Relaxed structures from a DFT study of O on C's site next to Sc on Si's site in SiC (P63mc)

They can include metastable forms and reference structures, such as a clean host or a free molecule. Learned potentials proposed many of the starting structures, and made any amorphous part.

A periodic cell (C79OScSi79, charge -1), relaxed in HSE06:
160
Lattice="-6.1558 10.6622 0 7.6948 -2.6655 -10.0772 -12.3116 -5.3311 0" pbc="T T T"
Si -1.536 -2.664 -10.074
Si 1.546 -2.68 -10.072
Si -0.006 0.014 -10.07
Si 1.57 2.664 -10.072
Si 0.027 5.345 -10.069
Si -1.39 2.692 -9.944
Si -2.98 5.44 -9.948
C -6.156 -5.328 -8.199
C -3.073 -5.33 -8.197
C -7.691 -2.664 -8.194
C -4.611 -2.661 -8.197
C -1.534 -2.663 -8.186
C 1.538 -2.665 -8.184
C 4.618 -2.662 -8.193
C -9.229 0.001 -8.194
C -6.148 0.007 -8.205
C -3.073 0.003 -8.188
C 0.001 0.001 -8.181
C 3.07 0.002 -8.199
C -10.771 2.665 -8.193
C -7.685 2.667 -8.205
C 1.552 2.663 -8.18
C -6.152 5.332 -8.19
C 0.006 5.332 -8.18
C -1.481 2.647 -8.095
C -4.582 2.684 -8.112
C -3.066 5.385 -8.1
Si -4.613 -6.219 -7.57
Si -3.075 -3.553 -7.566
Si -0.003 -3.56 -7.555
Si -6.15 -3.549 -7.569
Si -7.682 -0.879 -7.569
Si -4.616 -0.878 -7.567
Si -1.544 -0.887 -7.554
Si 1.533 -0.891 -7.561
Si 4.609 -0.888 -7.58
Si -9.219 1.781 -7.569
Si -6.118 1.798 -7.579
Si 3.089 1.778 -7.558
Si -7.686 4.437 -7.568
Si 1.55 4.443 -7.552
Si 0.003 7.113 -7.556
Si -3.081 1.785 -7.538
Si 0.034 1.761 -7.506
Si -4.613 4.433 -7.54
Si -1.526 4.449 -7.513
Si -3.08 7.14 -7.514
C -7.725 -6.234 -5.712
C -9.231 -3.557 -5.666
C -6.159 -3.557 -5.682
C -3.078 -3.554 -5.676
C -10.771 -0.89 -5.658
C -7.694 -0.887 -5.675
C -4.62 -0.884 -5.677
C -1.543 -0.891 -5.657
C 1.524 -0.894 -5.67
C -12.315 1.777 -5.664
C -9.231 1.775 -5.675
C -6.163 1.772 -5.66
C -10.779 4.44 -5.682
C -7.694 4.437 -5.677
C -6.161 7.106 -5.659
C -3.064 1.77 -5.637
C 0.018 1.769 -5.626
C -1.534 4.445 -5.631
C -4.619 4.454 -5.639
C -3.088 7.117 -5.64
Si -6.19 -5.349 -5.088
Si -7.688 -2.662 -5.053
Si -4.618 -2.668 -5.054
Si 3.066 -0.01 -5.058
Si -10.767 2.667 -5.053
Si -9.238 5.33 -5.053
Si -10.76 -2.667 -5.024
Si -1.547 -2.67 -5.038
Si -12.307 0.004 -5.027
Si -9.228 0.002 -5.044
Si -6.157 0 -5.042
Si -3.083 -0.004 -5.035
Si -0.005 -0.009 -5.027
Si -7.695 2.664 -5.042
Si -4.619 2.663 -5.047
Si -1.534 2.66 -5.022
Si -6.163 5.328 -5.036
Si -3.085 5.334 -5.025
Si -4.628 7.996 -5.031
Si -1.549 7.999 -5.047
C -12.42 5.269 -3.257
C -9.271 -5.346 -3.181
C -7.692 -2.658 -3.172
C -4.62 -2.666 -3.187
C -9.232 0 -3.155
C -13.877 2.643 -3.173
C -10.764 2.664 -3.172
C -9.237 5.329 -3.185
C -10.767 -2.665 -3.14
C -12.308 0.003 -3.142
C -6.161 -0.013 -3.142
C -3.088 -0.01 -3.144
C -0.015 -0.008 -3.143
C -7.707 2.667 -3.142
C -4.624 2.659 -3.148
C -1.538 2.664 -3.137
C -6.169 5.328 -3.145
C -3.086 5.323 -3.142
C -7.705 7.99 -3.143
C -4.632 7.991 -3.146
Si -7.748 -4.44 -2.558
Si -12.333 3.507 -2.554
Si -10.878 6.161 -2.634
Si -10.785 -4.449 -2.518
Si -12.308 -1.775 -2.514
Si -9.224 -1.775 -2.517
Si -6.139 -1.806 -2.522
Si -3.097 -1.792 -2.525
Si -13.86 0.881 -2.516
Si -10.765 0.895 -2.517
Si -7.696 0.888 -2.522
Si -4.626 0.881 -2.522
Si -1.549 0.884 -2.517
Si -15.398 3.549 -2.529
Si -3.086 3.547 -2.518
Si -9.249 3.583 -2.521
Si -6.164 3.551 -2.522
Si -7.716 6.21 -2.523
Si -4.626 6.214 -2.518
Si -6.166 8.88 -2.514
C -12.313 3.377 -0.714
C -14.007 6.305 -0.717
C -10.802 -4.445 -0.626
C -12.307 -1.772 -0.624
C -9.23 -1.751 -0.623
C -6.11 -1.838 -0.608
C -13.865 0.863 -0.625
C -10.747 0.88 -0.623
C -7.691 0.891 -0.621
C -4.621 0.882 -0.624
C -1.542 0.898 -0.624
C -3.087 3.543 -0.625
C -15.391 3.552 -0.638
C -9.261 3.623 -0.607
C -6.16 3.557 -0.624
C -7.649 6.231 -0.617
C -4.606 6.218 -0.624
C -9.2 8.914 -0.621
C -6.147 8.89 -0.622
Sc -12.121 5.442 -0.302
Si -13.847 -2.658 -0.006
Si -10.766 -2.665 -0.009
Si -7.714 -2.677 -0.008
Si -12.306 0.007 -0.008
Si -3.069 0.022 -0.001
Si -0.007 0.005 -0.002
Si -16.917 2.668 -0.005
Si -13.843 2.656 -0.024
Si -10.789 2.655 -0.007
Si -4.625 2.661 -0.005
Si -15.394 5.34 -0.024
Si -3.076 5.319 -0.004
O -10.325 6.473 -0.011

A periodic cell (C79OScSi79, net moment 1 μB), relaxed in HSE06:
160
Lattice="-6.1558 10.6622 0 7.6948 -2.6655 -10.0772 -12.3116 -5.3311 0" pbc="T T T"
Si -7.672 -2.667 -10.076
Si -1.537 -2.652 -10.073
Si 1.544 -2.652 -10.069
Si 3.127 -0.003 -10.072
Si 0.211 -0.028 -9.96
C -3.048 0.02 -8.259
C -6.148 -5.331 -8.188
C -3.074 -5.327 -8.189
C -7.685 -2.666 -8.187
C -4.611 -2.665 -8.193
C -1.537 -2.66 -8.189
C 1.545 -2.665 -8.182
C 4.616 -2.668 -8.195
C -9.231 0 -8.188
C -6.156 0.004 -8.193
C 3.094 -0.002 -8.182
C -10.773 2.669 -8.186
C -7.699 2.668 -8.187
C -4.622 2.664 -8.192
C 1.551 2.664 -8.184
C -6.155 5.333 -8.187
C -3.075 5.327 -8.191
C 0.004 5.326 -8.194
C 0.043 -0.01 -8.114
C -1.529 2.657 -8.046
Si -4.611 -6.217 -7.559
Si -6.152 -3.554 -7.557
Si -3.074 -3.555 -7.556
Si 0.006 -3.553 -7.557
Si -7.693 -0.89 -7.558
Si -4.61 -0.881 -7.58
Si -1.525 -0.884 -7.564
Si 4.627 -0.894 -7.558
Si -9.235 1.776 -7.563
Si -6.159 1.783 -7.559
Si 3.087 1.777 -7.552
Si -7.694 4.445 -7.557
Si -4.612 4.441 -7.563
Si -1.536 4.431 -7.551
Si 1.54 4.441 -7.559
Si -3.075 7.097 -7.56
Si -0.006 7.098 -7.574
Si 1.573 -0.903 -7.521
Si -3.07 1.792 -7.548
Si 0.009 1.788 -7.519
C -7.694 -6.225 -5.666
C -9.227 -3.556 -5.657
C -6.154 -3.554 -5.665
C -3.078 -3.557 -5.657
C -10.772 -0.89 -5.66
C -7.693 -0.889 -5.663
C -4.612 -0.882 -5.683
C -1.541 -0.881 -5.672
C -12.331 1.766 -5.686
C -9.239 1.775 -5.667
C -6.165 1.78 -5.659
C -3.094 1.764 -5.652
C -10.773 4.442 -5.663
C -7.698 4.445 -5.657
C -4.614 4.437 -5.669
C -1.542 4.45 -5.651
C -6.157 7.109 -5.665
C -3.085 7.102 -5.665
C 1.554 -0.898 -5.637
C 0.02 1.771 -5.631
Si -10.802 2.649 -5.088
Si -1.539 2.662 -5.051
Si -1.55 7.989 -5.05
Si -9.227 -5.333 -5.03
Si -6.161 -5.333 -5.047
Si -10.764 -2.667 -5.027
Si -7.692 -2.666 -5.036
Si -4.618 -2.66 -5.047
Si -1.538 -2.659 -5.046
Si -9.234 -0.003 -5.043
Si -6.156 0.002 -5.043
Si -3.079 0 -5.035
Si 0.008 -0.002 -5.031
Si -7.703 2.667 -5.044
Si -4.62 2.663 -5.037
Si -9.236 5.33 -5.028
Si -6.148 5.328 -5.047
Si -3.078 5.327 -5.038
Si -0.008 5.325 -5.046
Si -4.616 7.989 -5.03
C -4.622 -2.654 -3.166
C -12.324 -0.013 -3.157
C -6.161 0.008 -3.151
C -10.835 2.63 -3.217
C -13.874 2.657 -3.161
C -1.544 2.658 -3.155
C -12.329 5.327 -3.166
C -6.144 5.324 -3.167
C -7.699 8.003 -3.167
C -9.238 -5.33 -3.145
C -10.768 -2.663 -3.141
C -7.694 -2.663 -3.147
C -9.233 0.001 -3.149
C -3.081 -0.005 -3.148
C -0.003 -0.003 -3.146
C -7.722 2.674 -3.127
C -4.624 2.664 -3.149
C -9.245 5.317 -3.1
C -3.081 5.326 -3.149
C -4.626 7.99 -3.144
Si -9.324 3.502 -2.655
Si -10.777 -4.441 -2.516
Si -7.705 -4.44 -2.514
Si -12.318 -1.787 -2.524
Si -9.232 -1.776 -2.514
Si -6.158 -1.77 -2.513
Si -3.081 -1.782 -2.52
Si -13.858 0.882 -2.523
Si -10.792 0.863 -2.547
Si -7.699 0.894 -2.512
Si -4.617 0.889 -2.519
Si -1.542 0.885 -2.52
Si -15.404 3.554 -2.52
Si -12.35 3.553 -2.548
Si -6.152 3.562 -2.519
Si -3.076 3.55 -2.519
Si -10.817 6.242 -2.511
Si -7.652 6.237 -2.522
Si -4.611 6.216 -2.512
Si -6.161 8.886 -2.512
O -9.658 3.371 -0.965
C -10.912 6.293 -0.674
C -7.516 6.307 -0.694
C -10.779 -4.427 -0.622
C -12.308 -1.786 -0.628
C -9.229 -1.759 -0.621
C -6.166 -1.745 -0.62
C -13.84 0.89 -0.627
C -10.792 0.858 -0.648
C -7.696 0.923 -0.612
C -4.611 0.892 -0.624
C -1.541 0.887 -0.624
C -15.405 3.563 -0.626
C -12.366 3.559 -0.647
C -6.071 3.577 -0.629
C -3.046 3.555 -0.623
C -13.888 6.227 -0.622
C -4.565 6.226 -0.619
C -9.233 8.879 -0.628
C -6.144 8.916 -0.62
Si -10.911 2.592 -0.06
Sc -9.18 5.167 -0.094
Si -12.309 -5.318 0
Si -13.838 -2.674 -0.001
Si -10.765 -2.657 -0.002
Si -7.694 -2.656 0
Si -12.323 -0.022 -0.005
Si -3.077 -0.009 -0.005
Si -13.885 2.668 -0.005
Si -15.408 5.339 0
Si -12.342 5.355 -0.009
Si -6.105 5.362 -0.002
Si -10.787 7.997 -0.008
Si -7.674 8.002 -0.011
Si -4.62 8.003 -0.002

A periodic cell (C79OScSi79, charge +1), relaxed in HSE06:
160
Lattice="-6.1558 10.6622 0 7.6948 -2.6655 -10.0772 -12.3116 -5.3311 0" pbc="T T T"
Si -4.612 -7.983 -10.073
Si -3.085 -5.325 -10.075
Si -0.028 -5.316 -10.068
Si -4.62 -2.685 -10.074
Si 1.538 -2.652 -10.073
Si 6.15 -0.01 -10.076
Si -4.756 2.641 -10.065
Si -7.726 2.666 -10.073
Si 0.05 5.337 -10.075
Si -3.123 5.458 -10.062
C -6.156 -5.336 -8.184
C -3.08 -5.329 -8.184
C -7.687 -2.666 -8.188
C -4.617 -2.671 -8.183
C -1.539 -2.665 -8.185
C 1.543 -2.671 -8.189
C 4.618 -2.675 -8.192
C -9.229 0.001 -8.19
C -6.149 0.003 -8.194
C -3.078 -0.004 -8.189
C 0.006 -0.005 -8.189
C 3.081 -0.003 -8.189
C -10.771 2.671 -8.183
C -7.695 2.671 -8.186
C -4.597 2.679 -8.22
C 1.548 2.663 -8.188
C -6.162 5.332 -8.185
C -3.079 5.305 -8.216
C 0.007 5.331 -8.188
C -1.534 2.662 -8.07
Si -4.616 -6.218 -7.552
Si -6.157 -3.557 -7.559
Si -3.077 -3.555 -7.553
Si -0.001 -3.548 -7.555
Si -7.694 -0.889 -7.561
Si -4.612 -0.892 -7.561
Si -1.533 -0.885 -7.559
Si 1.541 -0.888 -7.556
Si 4.615 -0.892 -7.561
Si -9.236 1.774 -7.556
Si -6.159 1.775 -7.565
Si 3.081 1.777 -7.559
Si -4.625 4.447 -7.557
Si 1.545 4.437 -7.557
Si -3.076 7.111 -7.559
Si 0.005 7.104 -7.558
Si -3.057 1.77 -7.544
Si 0.004 1.777 -7.549
Si -7.706 4.448 -7.548
Si -1.52 4.426 -7.542
C -7.699 -6.225 -5.663
C -9.231 -3.555 -5.663
C -6.159 -3.554 -5.662
C -10.772 -0.889 -5.662
C -7.694 -0.885 -5.666
C -4.619 -0.887 -5.664
C -1.538 -0.883 -5.666
C 1.54 -0.893 -5.663
C -12.312 1.776 -5.667
C -9.233 1.778 -5.664
C -6.15 1.783 -5.677
C -3.091 1.77 -5.652
C 0.014 1.77 -5.651
C -4.613 4.44 -5.672
C -1.539 4.455 -5.652
C -6.155 7.108 -5.664
C -3.079 7.101 -5.669
C -3.079 -3.554 -5.649
C -10.772 4.446 -5.648
C -7.703 4.45 -5.644
Si -6.167 -5.333 -5.06
Si -4.622 -2.659 -5.061
Si -1.536 2.663 -5.051
Si -10.771 -2.666 -5.037
Si -7.701 -2.661 -5.047
Si -1.534 -2.656 -5.046
Si -12.31 0 -5.036
Si -9.236 0.001 -5.04
Si -6.157 0.004 -5.048
Si -3.078 -0.001 -5.038
Si 0.004 0.001 -5.037
Si 3.072 0 -5.044
Si -10.776 2.659 -5.046
Si -7.693 2.663 -5.045
Si -4.615 2.664 -5.035
Si -9.241 5.337 -5.018
Si -6.149 5.332 -5.042
Si -3.074 5.329 -5.034
Si -4.617 7.996 -5.04
Si -1.539 7.99 -5.044
C -9.243 -5.331 -3.153
C -7.703 -2.659 -3.152
C -6.157 0.008 -3.158
C -13.853 2.665 -3.152
C -10.784 2.657 -3.164
C -7.685 2.664 -3.167
C -1.541 2.662 -3.155
C -6.144 5.326 -3.165
C -7.69 8.01 -3.164
C -10.773 -2.662 -3.147
C -4.63 -2.65 -3.149
C -12.312 -0.004 -3.15
C -9.234 0.004 -3.149
C -3.08 -0.005 -3.148
C 0 0.001 -3.15
C -4.617 2.666 -3.149
C -12.335 5.334 -3.148
C -9.254 5.344 -3.051
C -3.076 5.33 -3.149
C -4.616 7.995 -3.149
Si -10.83 6.251 -2.649
Si -10.781 -4.437 -2.521
Si -7.727 -4.431 -2.533
Si -12.317 -1.781 -2.521
Si -9.245 -1.769 -2.519
Si -6.178 -1.756 -2.534
Si -3.067 -1.776 -2.534
Si -13.847 0.884 -2.521
Si -10.779 0.88 -2.516
Si -7.695 0.891 -2.518
Si -4.616 0.891 -2.522
Si -1.538 0.888 -2.523
Si -12.312 3.543 -2.536
Si -9.235 3.493 -2.514
Si -15.392 3.554 -2.521
Si -6.153 3.555 -2.519
Si -3.074 3.552 -2.52
Si -4.608 6.218 -2.514
Si -7.638 6.251 -2.513
Si -6.149 8.894 -2.516
C -9.226 3.358 -0.682
C -7.514 6.31 -0.682
O -11.047 6.372 -0.737
C -10.777 -4.429 -0.625
C -12.322 -1.791 -0.623
C -9.243 -1.772 -0.623
C -6.18 -1.768 -0.634
C -13.831 0.895 -0.626
C -10.792 0.857 -0.622
C -7.679 0.863 -0.625
C -4.613 0.881 -0.626
C -1.545 0.875 -0.626
C -15.381 3.561 -0.625
C -12.282 3.584 -0.638
C -6.149 3.551 -0.626
C -3.071 3.553 -0.624
C -13.884 6.236 -0.634
C -4.573 6.218 -0.622
C -9.242 8.839 -0.635
C -6.134 8.919 -0.622
Sc -9.291 5.368 -0.122
Si -15.368 0.001 0
Si -9.235 0.002 0.001
Si -3.079 -0.003 0
Si -10.757 2.623 0
Si -7.682 2.638 -0.003
Si -16.921 2.664 -0.002
Si -13.85 2.666 -0.001
Si -4.611 2.667 -0.002
Si -6.115 5.337 -0.003

A periodic cell (C79OScSi79, charge +1), relaxed in HSE06:
160
Lattice="-6.1558 10.6622 0 7.6948 -2.6655 -10.0772 -12.3116 -5.3311 0" pbc="T T T"
Si -4.63 -2.693 -10.075
Si -1.54 -2.695 -10.069
Si 1.547 -2.672 -10.075
Si -3.169 -0.108 -10.067
Si 0.087 -0.101 -10.064
C -6.159 -5.329 -8.187
C -3.081 -5.331 -8.187
C -7.69 -2.664 -8.191
C -4.613 -2.668 -8.188
C -1.542 -2.67 -8.187
C 1.534 -2.659 -8.191
C 4.612 -2.661 -8.192
C -9.232 0.002 -8.192
C -6.151 0.004 -8.196
C -3.058 0.011 -8.221
C -0.024 0.013 -8.219
C 3.07 0.008 -8.195
C -10.776 2.673 -8.184
C -7.701 2.667 -8.186
C -4.622 2.668 -8.192
C 1.542 2.67 -8.19
C -6.159 5.33 -8.188
C -3.082 5.339 -8.191
C 0 5.34 -8.19
C -1.541 2.671 -8.071
Si -4.619 -6.217 -7.555
Si -6.159 -3.555 -7.556
Si 0.002 -3.558 -7.557
Si -7.696 -0.888 -7.563
Si -4.622 -0.89 -7.566
Si -1.541 -0.897 -7.559
Si 1.541 -0.887 -7.562
Si 4.611 -0.888 -7.562
Si -9.239 1.777 -7.563
Si -6.158 1.783 -7.563
Si 3.078 1.785 -7.558
Si -7.699 4.443 -7.557
Si -4.614 4.446 -7.561
Si -1.541 4.446 -7.552
Si 1.536 4.449 -7.561
Si -3.079 7.11 -7.557
Si -0.004 7.111 -7.562
Si -3.08 -3.565 -7.549
Si -3.075 1.799 -7.546
Si -0.006 1.801 -7.544
C -7.703 -6.219 -5.67
C -9.232 -3.552 -5.665
C -6.156 -3.554 -5.665
C -10.775 -0.889 -5.665
C -7.693 -0.889 -5.668
C -4.611 -0.887 -5.678
C -1.542 -0.883 -5.674
C 1.53 -0.885 -5.672
C -12.318 1.778 -5.663
C -9.237 1.773 -5.665
C -6.157 1.775 -5.666
C -3.093 1.769 -5.654
C 0.01 1.771 -5.653
C -10.773 4.443 -5.65
C -7.698 4.441 -5.652
C -4.614 4.441 -5.668
C -1.541 4.457 -5.653
C -6.157 7.109 -5.667
C -3.083 7.112 -5.663
C -3.077 -3.564 -5.646
Si -6.154 -0.003 -5.05
Si -10.781 2.658 -5.062
Si -7.694 2.657 -5.064
Si -1.541 2.668 -5.054
Si -6.168 -5.331 -5.048
Si -7.695 -2.667 -5.042
Si -4.619 -2.662 -5.047
Si -1.536 -2.66 -5.044
Si -9.236 -0.008 -5.049
Si -3.081 0.002 -5.037
Si -0.002 0.004 -5.036
Si 3.072 0.003 -5.045
Si -4.619 2.667 -5.04
Si 1.54 2.664 -5.038
Si -9.235 5.323 -5.02
Si -6.147 5.331 -5.048
Si -3.077 5.335 -5.039
Si -0.004 5.33 -5.043
Si -4.62 7.999 -5.042
Si -1.546 7.999 -5.044
C -9.244 -5.332 -3.156
C -7.695 -2.668 -3.151
C -4.617 -2.656 -3.169
C -12.314 -0.006 -3.153
C -9.233 -0.009 -3.154
C -6.152 -0.004 -3.161
C -3.081 -0.001 -3.152
C -0.006 0.001 -3.152
C -7.689 2.647 -3.151
C -13.851 2.665 -3.152
C -1.544 2.664 -3.157
C -12.328 5.325 -3.167
C -6.144 5.329 -3.167
C -3.076 5.333 -3.151
C -7.696 8.009 -3.167
C -4.62 7.999 -3.151
C -10.775 -2.666 -3.15
C -10.782 2.645 -3.15
C -4.622 2.667 -3.15
C -9.235 5.307 -3.053
Si -9.236 3.489 -2.651
Si -10.78 -4.443 -2.521
Si -7.71 -4.446 -2.521
Si -12.318 -1.785 -2.525
Si -9.236 -1.789 -2.521
Si -6.157 -1.779 -2.52
Si -3.079 -1.776 -2.521
Si -13.85 0.886 -2.523
Si -10.779 0.856 -2.534
Si -7.69 0.86 -2.536
Si -4.616 0.888 -2.524
Si -1.543 0.89 -2.522
Si -15.393 3.557 -2.524
Si -12.322 3.56 -2.538
Si -6.15 3.564 -2.536
Si -3.078 3.556 -2.525
Si -10.829 6.249 -2.516
Si -4.607 6.223 -2.519
Si -7.641 6.253 -2.515
Si -6.155 8.894 -2.515
O -9.239 3.241 -0.738
C -10.941 6.325 -0.685
C -7.527 6.33 -0.684
C -10.782 -4.433 -0.626
C -12.321 -1.786 -0.627
C -9.239 -1.783 -0.626
C -6.175 -1.751 -0.627
C -13.834 0.89 -0.626
C -10.774 0.852 -0.635
C -7.7 0.865 -0.637
C -4.625 0.897 -0.628
C -1.547 0.893 -0.626
C -15.378 3.559 -0.628
C -12.271 3.565 -0.639
C -6.2 3.57 -0.638
C -3.088 3.559 -0.628
C -13.891 6.215 -0.626
C -4.578 6.221 -0.625
C -9.236 8.892 -0.628
C -6.136 8.924 -0.622
Sc -9.232 5.263 -0.124
Si -12.313 -5.312 0.001
Si -10.779 -2.669 -0.001
Si -7.699 -2.668 -0.002
Si -15.374 0.004 0
Si -3.081 0.003 -0.004
Si -16.923 2.672 -0.004
Si -13.85 2.665 -0.003
Si -4.619 2.668 -0.002
Si -1.549 2.661 0
Si -15.41 5.335 0
Si -12.343 5.366 -0.002
Si -6.126 5.371 0
Si -10.793 8.021 -0.005
Si -7.671 8.029 -0.005

A periodic cell (C79OScSi79, net moment 1 μB), relaxed in HSE06:
160
Lattice="-6.1558 10.6622 0 7.6948 -2.6655 -10.0772 -12.3116 -5.3311 0" pbc="T T T"
Si -1.537 -2.664 -10.072
Si 1.546 -2.675 -10.072
Si 7.687 -2.658 -10.076
Si 4.628 -2.638 -10.074
Si -0.002 0.013 -10.071
Si 1.573 2.665 -10.071
Si 0.033 5.349 -10.065
Si -1.397 2.691 -9.978
Si -2.985 5.438 -9.98
C -6.155 -5.329 -8.192
C -3.073 -5.33 -8.191
C -7.692 -2.666 -8.189
C -4.612 -2.661 -8.191
C -1.533 -2.662 -8.185
C 1.539 -2.668 -8.187
C 4.619 -2.662 -8.188
C -9.229 0.001 -8.191
C -6.152 0.003 -8.199
C -3.074 0.004 -8.187
C -0.001 0.004 -8.184
C 3.073 0 -8.192
C -10.771 2.667 -8.188
C -7.689 2.666 -8.199
C 1.548 2.665 -8.182
C -6.151 5.332 -8.189
C 0.009 5.335 -8.18
C -4.596 2.676 -8.104
C -1.506 2.664 -8.134
C -3.063 5.357 -8.137
Si -4.614 -6.218 -7.566
Si -6.152 -3.551 -7.565
Si -3.074 -3.552 -7.565
Si -0.002 -3.559 -7.555
Si -7.686 -0.883 -7.565
Si -4.617 -0.879 -7.566
Si -1.543 -0.887 -7.554
Si 1.535 -0.891 -7.56
Si 4.613 -0.886 -7.569
Si -9.223 1.78 -7.565
Si -6.133 1.789 -7.569
Si 3.086 1.777 -7.555
Si -7.688 4.437 -7.566
Si 1.551 4.444 -7.551
Si 0.005 7.114 -7.553
Si -3.084 1.781 -7.538
Si 0.023 1.77 -7.524
Si -4.617 4.433 -7.54
Si -1.521 4.452 -7.52
Si -3.077 7.128 -7.53
C -7.714 -6.229 -5.688
C -9.232 -3.556 -5.663
C -6.157 -3.556 -5.67
C -3.076 -3.553 -5.67
C -10.77 -0.889 -5.658
C -7.694 -0.887 -5.671
C -4.618 -0.88 -5.671
C -1.541 -0.889 -5.658
C 1.528 -0.893 -5.67
C -12.313 1.778 -5.662
C -9.231 1.776 -5.671
C -6.163 1.772 -5.656
C -10.776 4.442 -5.67
C -7.689 4.437 -5.671
C -6.159 7.107 -5.66
C -3.085 7.111 -5.652
C -3.064 1.772 -5.641
C 0.011 1.774 -5.641
C -1.534 4.445 -5.639
C -4.616 4.454 -5.643
Si -6.181 -5.345 -5.074
Si -7.693 -2.659 -5.051
Si -4.616 -2.658 -5.066
Si 3.065 -0.006 -5.053
Si -10.766 2.663 -5.05
Si -9.227 5.328 -5.066
Si -10.765 -2.665 -5.028
Si -1.54 -2.666 -5.04
Si -12.306 0.003 -5.028
Si -9.229 0.002 -5.042
Si -6.159 0.001 -5.039
Si -3.078 0 -5.035
Si -0.003 -0.005 -5.032
Si -7.695 2.662 -5.039
Si -4.618 2.664 -5.045
Si -1.534 2.663 -5.024
Si -6.157 5.331 -5.036
Si -3.082 5.333 -5.027
Si -4.624 7.996 -5.035
Si -1.547 7.994 -5.046
C -9.264 -5.343 -3.175
C -7.694 -2.656 -3.168
C -4.615 -2.654 -3.173
C -9.231 0.001 -3.153
C -13.873 2.647 -3.17
C -10.763 2.662 -3.168
C -12.387 5.288 -3.189
C -9.223 5.328 -3.172
C -10.769 -2.665 -3.142
C -12.309 0.003 -3.142
C -6.158 -0.009 -3.142
C -3.083 -0.005 -3.145
C -0.01 -0.003 -3.147
C -7.702 2.668 -3.142
C -4.621 2.661 -3.148
C -1.537 2.666 -3.139
C -6.163 5.329 -3.145
C -3.083 5.324 -3.143
C -7.698 7.995 -3.144
C -4.626 7.992 -3.148
Si -10.82 6.193 -2.769
Si -10.784 -4.445 -2.516
Si -7.759 -4.427 -2.542
Si -12.308 -1.775 -2.513
Si -9.23 -1.772 -2.516
Si -6.153 -1.791 -2.521
Si -3.076 -1.777 -2.52
Si -13.858 0.88 -2.513
Si -10.766 0.889 -2.515
Si -7.696 0.888 -2.519
Si -4.622 0.886 -2.519
Si -1.543 0.889 -2.516
Si -12.328 3.491 -2.54
Si -3.083 3.549 -2.516
Si -15.396 3.55 -2.525
Si -9.243 3.564 -2.521
Si -6.159 3.552 -2.519
Si -7.693 6.221 -2.519
Si -4.619 6.216 -2.517
Si -6.157 8.885 -2.515
C -12.315 3.372 -0.703
C -14.011 6.306 -0.705
C -10.803 -4.443 -0.624
C -12.308 -1.772 -0.622
C -9.233 -1.751 -0.622
C -6.115 -1.836 -0.614
C -13.865 0.861 -0.622
C -10.749 0.877 -0.622
C -7.692 0.891 -0.621
C -4.62 0.883 -0.622
C -1.541 0.899 -0.623
C -3.086 3.543 -0.623
C -15.39 3.552 -0.633
C -9.262 3.619 -0.614
C -6.158 3.557 -0.622
C -7.648 6.236 -0.618
C -4.605 6.219 -0.623
C -9.196 8.915 -0.62
C -6.144 8.893 -0.622
O -10.378 6.445 -0.251
Sc -12.177 5.409 -0.221
Si -13.847 -2.658 -0.003
Si -10.769 -2.664 -0.005
Si -7.72 -2.67 -0.004
Si -12.307 0.005 -0.004
Si -13.851 2.646 -0.015
Si -10.786 2.647 -0.002
Si -16.917 2.668 -0.002
Si -4.622 2.661 -0.001
Si -15.406 5.339 -0.016
Si -3.077 5.317 0
